DFT results

PBE run on ScYP2O8 (I-4m2) (remark: doubtful: it includes the strain energy of another functional's geometry) finished: excess enthalpy over a mechanical mixture of I41/amd ScPO4 and I41/amd YPO4 = 17.98 meV/atom